Computed values

| Formula | Symmetry | Theory | ρ [g/cm3] | Energy relative to competing phases [meV atom⁻¹] | E_coh per atom [eV per atom] | Density of states at the Fermi energy [per eV per atom] |
|---|---|---|---|---|---|---|
| Ag3Pd4 | Immm | r2SCAN | 11.23 | 13 | 3.63 | 0.52 |